Computed values

Q: What does DFT (PBEsol) give for the (11-20) surface of RbPb2AsBr2 (P-6m2) (6.4 Å film)?
A: The electron affinity χ is 3.9 eV.

Task: estimate the DFT (r2SCAN) result for HgK$_{4}$AsP (R3m).
Answer: atomic volume 37 A^3/atom

Task: estimate the DFT (PBE) result for the (110) surface of LiPd2Sn (Fm-3m) (9.0 Å film).
Answer: average nearest-neighbor distance ⟨d$_{NN}$⟩ 2.671 angstrom, film thickness t from the outermost nuclear positions 7.008 angstrom and shortest interatomic distance d$_{min}$ 2.584 angstrom

Task: estimate the DFT (LDA) result for TiClF (P6$_{3}$/mmc).
Answer: N(E) within ~0.2 eV of E$_{F}$ 0.753 states/eV per atom, spin polarisation of the electronic states near the Fermi level 46.97 % and maximum local spin moment 0.460 μB